Calculated properties

| Formula | Symmetry | Case | Method | Remark | Result | lab value |
|---|---|---|---|---|---|---|
| tetragonal O8SiWY2 | I-4, tetragonal | - | PBEsol | doubtful | hole effective mass (harmonic mean over directions) 3.593 m₀ | - |
| CsBe4As3 | P4/mmm | - | r²SCAN | - | hole effective mass (harmonic mean over directions) 0.282 m₀ | - |
| YAgSe2 | C2/m | - | r²SCAN | - | hole effective mass (harmonic mean over directions) 0.397 m₀; GH 18.35 GPa; E_VRH 48.52 GPa; Poisson's ratio (Hill) 0.322; polycrystalline longitudinal elastic wave velocity vl 3.530 km s⁻¹ | - |
| monoclinic Cs3PS2Se | Cc, monoclinic | - | LDA | doubtful | hole effective mass (harmonic mean over directions) 2.102 m₀ | - |
| orthorhombic AsMg2N3 | Cmc21, orthorhombic | - | r²SCAN | - | hole effective mass (harmonic mean over directions) 1.310 m₀; optical transition energy (median) 8.502 eV | - |
| rhombohedral Cu2Mn2NiO6 | R3, rhombohedral | - | PBEsol | doubtful | hole effective mass (harmonic mean over directions) 1.853 m₀ | - |
| trigonal PtS2Se4Zr2 | P3m1, trigonal | - | MS-PBEl | - | hole effective mass (harmonic mean over directions) 0.286 m₀ | - |
| orthorhombic Ag3KS2Se2Zr | Cmm2, orthorhombic | +1% (001) biaxial strain | AM05 | - | hole effective mass (harmonic mean over directions) 0.880 m₀ | - |
| monoclinic Al2As8Ga5In | C2, monoclinic | under 4.5 GPa pressure | r²SCAN | - | hole effective mass (harmonic mean over directions) 0.185 m₀ | - |
| monoclinic C12H12S4 | P21/c, monoclinic | under 2 GPa pressure | r²SCAN+D3(BJ) | - | hole effective mass (harmonic mean over directions) 0.703 m₀ | - |
| Ni2FeTaO6 | R3 | - | AM05 | - | hole effective mass (harmonic mean over directions) 2.233 m₀; maximum local spin moment 3.828 Bohr magnetons | - |
| rhombohedral Al3BN6Sc2 | R3, rhombohedral | - | SCAN+rVV10 | - | hole effective mass (harmonic mean over directions) 3.134 m₀ | - |
| W2Mo2Se3Te5 | Cm | at 4 GPa | mTASK | - | hole effective mass (harmonic mean over directions) 0.967 m₀ | - |
| rhombohedral hexalithium uranate | R-3m, rhombohedral | +1% (0001) biaxial strain | r²SCAN+D4 | doubtful | hole effective mass (harmonic mean over directions) 2.502 m₀ | - |
| tetragonal BeTe5Zn4 | I-4, tetragonal | - | v2-sregTM | - | hole effective mass (harmonic mean over directions) 0.258 m₀ | - |
| wurtzite cadmium selenide | P63mc, hexagonal | uniaxial strain ε = -1.2% along [1-100] | optB88-vdW | - | hole effective mass (harmonic mean over directions) 0.150 m₀; strain energy 0.488 meV/atom; σ_uniaxial (tensile > 0) -0.419 GPa | unstrained CdSe (P63mc): hole mass 0.6 m_e |